wurtzite AlN, H(i)–Ge(Al) pair, charge +1, spin 1/2, about Cs symmetry, nucleus: Al with 4 N at 1.87 to 1.92 Å, 4.04 Å from the atom with the most spin, mean of 2 alike
functional: HSE06
remark: this charge is never the stable one
²⁷Al nuclear quadrupole coupling constant (NQCC): 3.89 MHz
electric field gradient asymmetry parameter: 0.65
spin density integrated over the atom's Voronoi cell: 0.008 electrons
l = 0 projected spin population in the atom's PAW sphere: 0.002 electrons
PAW-sphere p spin population of the atom: 0.004 electrons
Nd↑ − Nd↓ in the atom's PAW sphere: 0.001 electrons